r2SCAN on r2SCAN+rVV10 geometries gives a Hf atom (in C9H23HfN2O; bonded to O and 2 N, and to 2 O of the surface) of the adsorbed product of the step O-Hf(NEtMe)3* + iPrOH → O-Hf(NEtMe)2(OiPr)* + HNEtMe (earlier: Hf(NEtMe)4 binds at O-H and loses NEtMe as HNEtMe) on α-cristobalite SiO2(101) with 4.9 Q³ silanols/nm² (coverage 0.61 per nm²) (remark: the product may have lower forms) a Bader charge of Hf (ground state) of 2.48 e, a Bader charge of Hf (with the core hole, counting its charge) of 2.54 e and an adsorbate's gain of Bader electrons with the core hole (which overstates the charge transfer) of 0.21.
r²SCAN gives an O atom (bonded to 2 Ga and 1 Zn; 3.98 Å from the defect) at interstitial H (charge -1; as H on metal; nearest metals Zn at 1.6 Å, Zn at 1.7 Å, Zn at 2.4 Å, Zn at 2.8 Å and Ga at 3.5 Å) in non-crystalline Ga-Zn oxide of metal composition Ga:Zn = 2:1 (remark: not checked against measurements; a learned potential made the glass; usually not the lowest form at this charge; includes a lasting rearrangement of the glass; without the cell's charged background, about 0.2 eV higher per unit of positive charge; with the core hole its sign may differ) an initial-state O 1s binding-energy shift (relative to its element's mean in the defect-free film) of -0.39 eV and an initial-state O 1s binding-energy shift (relative to the same atom without the defect) of 0.03 eV.
HSE gives the H_i defect in diamond cubic Si (net spin 1 μB at charge 0 and 0 μB at charge -1, in a metastable form at charge 0) (remark: one charge is never the lowest (negative U); such values missed their lab check) a relaxation energy (charge 0, from the geometry of charge -1) of 0.14 eV, a Huang Rhys factor (charge 0, from the geometry of charge -1) of 5.5, an effective phonon energy (charge 0, along the 0/-1 configuration coordinate) of 26 meV, a relaxation energy (charge -1, from the geometry of charge 0) of 0.16 eV, a Huang Rhys factor (charge -1, from the geometry of charge 0) of 6.1 and an effective phonon energy (charge -1, along the 0/-1 configuration coordinate) of 26 meV.
HSE06-D3(BJ)//r2SCAN+rVV10 predicts that the reaction [C6H6N]* + HfCl4 → Cl* + [C6H6N]HfCl3 at a full inhibitor layer of aniline (bound by aniline + OH* → C6H6N* + H2O; 4.2 per nm²), less one molecule per cell, on Cu2O(100) with a bridging OH density of 5.6 nm⁻², as a model of the native oxide on Cu (1.43 nm² cell) (remark: not checked against measurements; a surface atom is drawn up, over an unknown barrier) has a reaction energy (from the separated reactants to the separated products) of 0.43 eV.
HSE gives interstitial O2 in an amorphous In–Ga–Zn oxide with atomic ratio In:Ga:Zn = 1:3:2 (remark: a learned potential made the glass; not checked against measurements, and a related check on crystals missed) a standard deviation over sites beside voids of the transition level (0/-2) of 0.26 eV, a standard deviation over sites beside voids of the transition level (0/-1) of 0.38 eV and a standard deviation over sites beside voids of the transition level (-1/-2) of 0.29 eV.
RPBE//rev-vdW-DF2 gives the reaction Ru(EtCp)(dmpd)* → Ru(dmpd)* + (EtCp)* on Ru(0001) precovered with 5.0 O per nm² (1.59 nm² cell, dmpd: 2,4-dimethylpentadienyl) (remark: the saddle is mainly another motion than the bond's breaking; the reactant is unbound in this method, so this means little) an activation barrier from the adsorbed reactant of 2.07 eV.
r2SCAN+rVV10 predicts that perovskite-phase CaTiO3 with Sn occupying 3 of the Ti sites in 8 formula units (one quasi-random cell, stress-free, space group P1, pseudocubic axes a ≤ b ≤ c) (remark: not checked against measurements) has a lattice constant a of 3.852 Å, a lattice constant b of 3.866 Å, a lattice constant c of 3.870 Å, a volume per formula unit of 57.62 Å³, a mean bond angle at the anions that join octahedra of 151.0 degrees and a largest deviation of a cell angle from 90° of 1.4 degrees.
r²SCAN gives an O atom (bonded to 2 Ga and 1 Zn; to 3 Ga and 1 Zn without the defect; 2.76 Å from the defect) at interstitial H (charge -1; as H on metal; nearest metals Ga at 1.6 Å, In at 2.7 Å, Ga at 2.7 Å, Ga at 2.9 Å and Zn at 2.9 Å) in amorphous InGaZnO4 of low density (5.24 g/cm³) (remark: not checked against measurements; a learned potential made the glass; usually not the lowest form at this charge; without the cell's charged background, about 0.2 eV higher per unit of positive charge; with the core hole its sign may differ) an initial-state O 1s binding-energy shift (relative to its element's mean in the defect-free film) of 0.46 eV and an initial-state O 1s binding-energy shift (relative to the same atom without the defect) of -0.42 eV.
HISS gives a single N-for-O substitution in an amorphous oxide with cation composition In:Ga:Zn = 3:2:1 (at an O site originally bonded to Ga at 1.91 Å, In at 2.17 Å, In at 2.21 Å, Zn at 2.24 Å, Fermi level at the conduction band minimum, against ½N2 and ½O2) (remark: a learned potential made the glass; not checked against measurements, and a related check on crystals missed; a single hole may be bound too weakly; one site in one model) a formation energy (charge 0) of 4.79 eV.
r²SCAN gives interstitial Ti in β-Si3N4 (P63/m) a Bader charge of the Ti atom (defect charge +3) of 1.82 e, a Bader charge of the Ti atom (defect charge +2) of 1.50 e, a Bader charge of the Ti atom (defect charge +1) of 1.03 e, a Bader charge of the Ti atom (defect charge 0) of 0.81 e and a Bader charge of the Ti atom (defect charge -1) of 0.62 e.
RPBE//rev-vdW-DF2 gives Sc(cyclo[CCHCHCHCH])Cp adsorbed on Al/Sc-terminated Al3Sc(111) (remark: the same calculation in rev-vdW-DF2 missed its lab check) a formation energy (against Sc(s), CH4(g) and H2(g)) of 10.77 eV.
TASK on r2SCAN geometries gives InAs (F-43m) with 6.25% of the As atoms replaced by S (1.1×10²¹ cm⁻³) (periodic array of neutral dopants, at the undoped r2SCAN+rVV10 lattice, no spin-orbit coupling) (remark: not checked against measurements; the sampled k-points may miss some valleys) a Fermi level above the conduction band edge (undoped host with as many electrons in jellium) of 1.399 eV.
ωB97X-D3(BJ) predicts that gaseous Sn(allyl)⁺ (singlet, cation of: (allyl)tin) has a Hirshfeld charge on the Sn atom of 0.77 e and a Hirshfeld charge on the allyl ligand of 0.23 e.
ωB97M-V/C-PCM//B3LYP-D4 predicts that the aqueous cleavage of the Si-O bond of Si(OH)3-OPO(OH)2 (a cluster model of phosphosilicate glass) by acid hydrolysis with H3O⁺ (3 further explicit waters, etchant at 1 mol/L, associative path) (remark: this method missed its lab check; probably too high, as the hydronium must stay beside the bond) has a Gibbs energy of the reactant complex relative to the separated reactants (25 °C) of 12.7 kJ/mol, a Gibbs energy of the first intermediate relative to the separated reactants (adduct, 25 °C) of 47.8 kJ/mol, a Gibbs energy of the second intermediate relative to the separated reactants (adduct, 25 °C) of 62.6 kJ/mol and a Gibbs energy of the product complex relative to the separated reactants (25 °C) of 14.7 kJ/mol.
r2SCAN-D4//ωB97X-D3(BJ) predicts that gaseous PdO2 (name: palladium dioxide) (remark: the singlet is spin-contaminated, so the true gap may differ much; a ground state's spin is unsure) has an electronic energy of the singlet relative to the triplet of 0.05 eV.
r²SCAN predicts that the substitutional Mn-Mn pair on Co sites in Co (Fm-3m) (108-site supercell, 3.52 Å apart, on lattice sites 3.51 Å apart, sharing 4 host neighbours, parallel moments) has a change in the relaxation volume on pairing of 0.1 Å³, a largest displacement of a host atom of 0.06 Å, a Bader charge of Mn of 0.49 e, a shortest Mn-Co distance of 2.52 Å and a displacement of Mn off the lattice site of 0.00 Å.